First-principles data

At the GGA-PBEsol level, tantalum atoms randomly occupying scandium lattice sites in scandium trialuminide (Al3Sc) [Pm-3m, no. 221] (12.0 defects per 100 lattice sites, i.e. 48% of the Sc sublattice) shows a minimum Ta–Ta nearest-neighbor distance of 3.95 Å, a minimum interatomic distance r_min for Ta-Sc pairs of 3.95 Å, a minimum interatomic distance r_min for Ta-Al pairs of 2.76 Å, a minimum Sc–Sc nearest-neighbor distance of 3.98 Å, a minimum interatomic distance r_min for Sc-Al pairs of 2.82 Å and a minimum Al–Al nearest-neighbor distance of 2.75 Å.

According to GGA-PBEsol, non-crystalline Ir60Ta15N25 (amorphized by a melt-quench cycle) (remark: its elements have begun to separate, so it may depend on the cell's size; a learned potential made the glass) has a shortest Ta–Ta nearest-neighbor distance of 2.98 Å, a separation of the closest Ta–N pair of 1.86 Å, a separation of the closest Ta–Ir pair of 2.53 Å, a shortest N–N nearest-neighbor distance of 2.47 Å, a separation of the closest N–Ir pair of 1.85 Å and a shortest Ir–Ir nearest-neighbor distance of 2.43 Å.